hybrid DFT (HSE06) predicts that a titanium-on-magnesium substitution paired with a gallium-on-magnesium substitution in magnesium oxide (No. 225) (charge -1, spin 1, about C2v symmetry, nucleus: Ti with 6 O at 2.16 to 2.28 Å, part of the defect and with the most spin) (remark: transition-metal guests' couplings missed their lab check; much of the isotropic part may be the PAW potential's error; the orbital term is left out, and may be large) has a principal value of A(⁴⁷Ti) with the smallest magnitude of 21.8 MHz, a ⁴⁷Ti principal hyperfine coupling constant (intermediate in magnitude) of 42.8 MHz, a principal value of A(⁴⁷Ti) with the largest magnitude of 44.4 MHz and a core-polarization contribution to the ⁴⁷Ti isotropic hyperfine coupling of 49.7 MHz. hybrid DFT (HSE06) predicts that a scandium-on-titanium substitution paired with a sodium-on-strontium substitution in tetragonal strontium titanate (charge -1, spin 1/2, about C1 symmetry, nucleus: Ti with 6 O at 1.86 to 2.07 Å, 2.05 Å from the atom with the most spin) (remark: this charge is never the stable one; some of the distortion may be the host's own) has a principal value of A(⁴⁷Ti) with the smallest magnitude of 3.14 MHz, a ⁴⁷Ti principal hyperfine coupling constant (intermediate in magnitude) of 3.68 MHz, a principal value of A(⁴⁷Ti) with the largest magnitude of 3.88 MHz and a core-polarization contribution to the ⁴⁷Ti isotropic hyperfine coupling of -1.46 MHz.